Calculated properties

| Formula | Space group | Theory | V/N [Å3/atom] |
|---|---|---|---|
| FeRuCo6Ni6 | Amm2, No. 38 | SevenNet-0 (machine-learned potential) | 11.1 |